| Crystal | Space group | System | Theory | Remark | Result |
|---|---|---|---|---|---|
| half-Heusler MgPtSb | F-43m | r2SCAN structure | PBEsol | - | ballistic-limit conductance per cross-sectional area, current crossing the (001) plane 0.653 ×10¹⁵ S/m²; ballistic-limit conductance per cross-sectional area, current crossing the (110) plane 0.634 ×10¹⁵ S/m²; ballistic-limit conductance per cross-sectional area, current crossing the (111) plane 0.663 ×10¹⁵ S/m² |
| R-type BN homobilayer with Ab Bc stacking | - | compressed along the stacking direction at 4 GPa, stacking written bottom first, anions in caps | rev-vdW-DF2 with spin-orbit coupling | not checked against measurements | E_VBM(K) − E_vac (top side) -5.840 eV; proportion of the valence-band-edge state localised in layer 1 from the bottom 100 %; proportion of the valence-band-edge state localised in layer 2 from the bottom 0.00 %; conduction band minimum at M relative to the top vacuum level -1.485 eV; CBM weight on layer 1 from the bottom 31 %; CBM weight on layer 2 from the bottom 69 % |
| Mo-substituted β-Ga₂O₃ (C2/m, Mo on Ga sites, Mo/(Mo+Ga) = 8.33 at.%, 3.2×10²¹ cm⁻³) | - | periodically repeated neutral dopants, site with 6 O neighbors, r2SCAN lattice constants of the pristine host, no SOC | TASK on r2SCAN geometries | not checked against measurements; one dopant per cell can't show mixed charge states | ratio of free-carrier concentration in the host bands to dopant concentration 0.00 |
| gas-phase dissociation AlH(iBu) → AlH + iBu | - | - | B2GP-PLYP-D3(BJ)//ωB97X-D3(BJ) | not checked against measurements | BDE at 0 K 1.80 eV |
| isolated neutral O–Ga atom pair | - | head-on approach along the lowest potential curve found, at the stated c.m. energy | scalar-relativistic r2SCAN | not checked against measurements | minimum interatomic separation R_min in a collision at 1000 eV 0.3937 Å; minimum interatomic separation R_min in a collision at 3000 eV 0.2505 Å |
| N at the coincidence interface of Rh(111) with Ti-terminated TiN(111) | - | one solute atom per 1.00 nm², matched at 16:13 surface cells, rotated by 13.9°, TiN strained by -0.4% and -0.4% | r2SCAN | not checked against measurements; an idealized interface, with no sites tried inside the TiN; the conductor would break within itself first | free-surface segregation energy (interstitial, bulk Rh reference, solute on the TiN fracture face, negative = binding) -4.37 eV |
| a-InGaZnO (In:Ga:Zn = 10:1:1) | - | Zn atom (bonded to 4 O; 3.19 Å from the defect) at interstitial H (charge -1; as H on metal; nearest metals Zn at 1.8 Å, In at 2.0 Å, In at 2.1 Å, Zn at 3.2 Å and In at 3.3 Å) | HSE06 on r2SCAN geometries | such values missed their lab check; a learned potential made the glass; usually not the lowest form at this charge | ⁶⁷Zn NMR quadrupolar coupling parameter C_Q -6.7 MHz |
| gas-phase reaction GeCl2(NCMe) → GeCl2 + MeCN | - | NCMe: acetonitrile | a collision-limit estimate on ωB97M-V//PBE0-D3(BJ) | not checked against measurements | upper limit of log10 k∞ (k∞ in s⁻¹) at 200 °C 11.5; upper limit of log10 k∞ (k∞ in s⁻¹) at 300 °C 12.4; upper limit of log10 k∞ (k∞ in s⁻¹) at 400 °C 13.0 |
| alpha-aluminium oxide | R3̄c | O self-interstitial (Oᵢ), charge -1, spin 1/2, about C2 symmetry, nucleus: O with 3 Al at 1.84 to 1.99 Å and 1 O at 1.86 Å, part of the defect and with the most spin, mean of 2 alike | PBEsol on HSE06 geometries | this charge is never the stable one | ¹⁷O hyperfine coupling (A_xx + A_yy + A_zz)/3 -44.8 MHz; ¹⁷O anisotropic hfi parameter (A∥ − a)/2 -77.2 MHz; ¹⁷O quadrupolar coupling constant C_Q -5.22 MHz; Voronoi spin population of the atom 0.443 electrons |
| a-InGaZnO (In:Ga:Zn = 2:1:1) | - | O vacancy (charge +1; the missing O was bonded to 2 In and 2 Zn; nearest metals In at 2.1 Å, Zn at 2.2 Å, In at 2.3 Å, Zn at 2.5 Å and Zn at 3.5 Å) | LAK on r2SCAN geometries | not checked against measurements; a learned potential made the glass; it may ionize in a larger cell; this form is never the stable one in HSE06 | standard deviation of the full EPR spectrum due to In, Ga and H hyperfine splittings 194.4 mT; square root of the second central moment of the full EPR spectrum due to In, Ga and H hyperfine interactions without the nucleus contributing most 72.5 mT; spin-density participation ratio normalised to a cell of about 170 atoms 0.084 |
| dissociation of adsorbed SiClF into SiF* and Cl* on Si-terminated t-MoSi₂(112) (tetragonal) | - | - | harmonic transition-state theory on rev-vdW-DF2 | this method missed its lab check on barriers; the surface itself rearranges | log10(k_rev/s⁻¹) at 300 °C, per site at unit coverages 7.9 |
| gas-phase dissociative electron attachment e⁻ + Zn(OMe) → Zn + OCH3⁻ | - | - | CCSD(T)//ωB97X-D3(BJ) | not checked against measurements | thermochemical threshold at 0 K -0.29 eV |
| O interstitial in amorphous In-Ga-Zn-O (In:Ga:Zn = 1:2:1) | - | charge -2, as an oxide ion, with O bonded to Ga at 1.84 Å, Zn at 1.97 Å, In at 2.07 Å | r2SCAN | a learned potential made the glass | highest harmonic frequency from a partial Hessian of the defect atoms only 698 1/cm; QTAIM charge of that O atom -1.30 e |
| gaseous Te(iPr)⁺ | - | triplet, cation of: isopropyltellurium | ωB97X-D3(BJ) | - | E_ZPE 2.546 eV |
| the reaction CH2OH* → HCHO* + H* on Pt(111) | - | - | r2SCAN+rVV10//rev-vdW-DF2 | the same calculation in rev-vdW-DF2 missed its lab check | E_TS − E_IS, with the adsorbed reactant as initial state 0.74 eV |
| hydrogenated amorphous silicon carbonitride (a-SiCN:H, 39 at.% H, Si₃₆N₂₂C₂₈H₅₄ cell) | - | one HF molecule, lowest-energy site in one cell, centered 2.23 Å from the nearest atom of the pristine glass, shortest contact H–N 1.54 Å | PBE0-D3(BJ) on r2SCAN+rVV10 geometries | not checked against measurements; the glass is a bond-switching model; for the intact gas, which may also react with the glass | incorporation energy relative to the isolated gas species (negative if bound) -0.78 eV |
| amorphous porous organosilicate (SiCOH) with a 2:3 molar ratio of methyl groups to silicon (Si₂₇C₁₈O₄₅H₅₄ structural model) | - | one Ar atom | PBE0-D3(BJ) on r2SCAN+rVV10 geometries | not checked against measurements; the glass is a bond-switching model; in some cells the top is approximate, as no saddle converged | median permeation barrier over 5 cells (highest point on the lowest-barrier path through the glass, relative to the free gas) -0.10 eV; migration barrier from the lowest-energy site to the highest saddle point on the most favorable path through the glass, median across 5 simulation cells 0.07 eV |
| alpha-germanium monoselenide | Pnma | As substitutional on Se (AsSe) | DD-RSH-CAM | - | shortest As–Ge bond length, q = 0 2.50 Å; magnitude of the As displacement from its lattice site for defect charge 0 0.14 Å; shortest As–Ge bond length, q = -1 2.50 Å; magnitude of the As displacement from its lattice site for defect charge -1 0.19 Å |
| the 180° domain wall on (11-20) in wurtzite Al0.750Y0.250N | - | the armchair inversion boundary, one random arrangement of 240 sites | LDA on r2SCAN+rVV10 geometries | not checked against measurements | domain wall energy 230 mJ/m² |
| fcc Ir(110) roughened by a half-monolayer strip of its own atoms between two straight steps | - | terraces ~15.4 Å wide, 84 Å² lateral cell | LAK + Boltzmann transport | the same calculation in r2SCAN missed its lab check | 1 - p (0 for a specular surface) 0.679; current-direction-averaged slope of film resistivity versus inverse thickness per surface, thick-film limit 4.82 μΩ cm nm; Δρ_∥·t per surface in the large-thickness limit (current parallel to the steps, along [11̄0]) 3.04 μΩ cm nm; product of film thickness and extra resistivity from each surface of a thick film, in the [001] direction across the step edges 6.57 μΩ cm nm |
| ZnInGaO4 | R3m | W on In's site, ordered model, charge +3 | PBEsol | its small supercell probably lowers the symmetry | smallest eigenvalue of the on-site force-constant matrix of W 23.6 eV/Å²; on-site force constant of W along the intermediate principal axis 34.4 eV/Å²; on-site spring constant k_max of tungsten in the direction of greatest stiffness 34.6 eV/Å² |
| P-doped Si₃Ge (P-4m2, 2.08% of Si sites substituted, 7.5×10²⁰ cm⁻³) | - | ordered alloy, periodic array of neutral dopants, site beside 4 Si, at the undoped r2SCAN lattice, site symmetry -42m, no spin-orbit coupling | LAK on r2SCAN geometries | not checked against measurements; another form is close in energy, and other methods may prefer it | Fermi level position above the conduction band edge of the undoped host in the rigid-band approximation (RBA) at the same electron count 0.365 eV; density of states at the Fermi energy for a rigid-band model of the pristine host with equal electron density 4.4e+21 per eV per cm³ |
| lone chromium adatom on suspended monolayer 1H-TaS₂ with one oxygen dopant replacing an S atom of the upper face | - | - | rev-vdW-DF2 | not checked against measurements | penetration barrier from above, relative to the landing site 2.68 eV; through-sheet diffusion barrier from below, starting at the landing site 2.65 eV |
| the gas-phase dissociation Ta(NtBu)H2 → Ta(NtBu)H + H | - | - | PBE0-D3(BJ)//ωB97X-D3(BJ) | not checked against measurements; a ground state's spin is unsure; lacks the spin-orbit correction | BDE at 0 K 3.27 eV |
| gaseous AlMe(OSiMe3) | - | name: methyl(trimethylsiloxo)aluminium | ωB97X-D3(BJ) | - | q_Hirshfeld(Al) 0.43 e; Hirshfeld fragment charge of the CH3 ligand -0.16 e; Hirshfeld charge on the trimethylsiloxo ligand -0.27 e; Hirshfeld ρ_s(Al) 0.77; Hirshfeld spin population on the methyl ligand 0.15; Hirshfeld spin population on the trimethylsiloxo ligand 0.08 |
| Cl-terminated Si(100)-(2×1), one Cl per dimer atom | - | etch step (*Si)SiCl3 + Cl(g) → *Si• + SiCl4(g) (Cl• breaking the last Si-Si back bond; once the site has reacted with 2 Cl2), 1.18 nm² supercell | RPBE//r2SCAN+rVV10 | not checked against measurements; includes the strain of a crowded layer; without the halogen atom's spin-orbit coupling | energy of adsorption before the reaction step (negative if bound) -0.14 eV; net reaction energy including product desorption, relative to the separated reactants -5.95 eV |
| one Zr atom on free-standing pristine monolayer 1T-SnS2 | - | where it lands | r2SCAN+rVV10 | the spin state depends on the k-mesh | Zr magnetic moment (Hirshfeld) 0.09 Bohr magnetons; total magnetic moment 2 Bohr magnetons |
| amorphous Si₃₀B₈O₇₂ (borosilicate glass, 4 B : 15 Si) | - | one H2 molecule, at rest in the lowest-energy site of one cell, centered 3.07 Å from the nearest atom of the pristine glass, shortest contact H–O 2.75 Å | r2SCAN+rVV10 | the glass is a bond-switching model | rigid-host harmonic ω_max of the guest 4360 1/cm; rigid-host harmonic frequency ω of guest mode 2 (in descending order of frequency) 240 1/cm; harmonic wavenumber ν̃ of the 3rd highest guest mode in a rigid glass matrix 200 1/cm; 4th highest guest harmonic frequency in the frozen-host approximation 150 1/cm; 5th highest guest harmonic frequency in the frozen-host approximation 120 1/cm |
| Mo(110), with half a layer of O in threefold hollows (2×1) | - | N atom (bonded to 2 C and Zr; one of 2 alike) of intact adsorbed Zr(NMe2)4, coverage 0.89 per nm² | RPBE ΔSCF on r2SCAN+rVV10 geometries | its lab check passed, but had no case like this; partly dissociated, with a bond stretched by over 18%; the hole is probably overscreened in this small cell | N 1s binding energy (referenced to the Fermi level, calibrated to one measured line) 398.03 eV |
| reaction Mo(N(CH3)2)* + H* → Mo* + HN(CH3)2* on Si-terminated Mo5Si3(110) | - | - | rev-vdW-DF2 | this method missed its lab check; only an estimate, as no saddle converged | E_a relative to separately adsorbed reactants 1.66 eV |
| the gas-phase dissociative electron attachment e⁻ + (CF3)2CO → CF3C(O)CF2 + F⁻ | - | parent molecule: hexafluoroacetone | PBE0-D3(BJ)//ωB97X-D3(BJ) | not checked against measurements | thermochemical threshold at 0 K 1.27 eV |
| gas-phase dissociative ionization e⁻ + ZnMeI → ZnMe⁺ + I + 2 e⁻ | - | - | PBE0-D3(BJ)//ωB97X-D3(BJ) | not checked against measurements | thermochemical threshold at 0 K 10.77 eV |